DFT results

[MACE-MPA-0 (machine-learned potential)] Cs2CuAuCl2Br4 in I4/mmm: bulk modulus K = 12 GPa
[BLYP+SOC] CdCoF₅ (cadmium cobalt fluoride) in Immm, FM state: total magnetic moment per atom = 0.48 μB per atom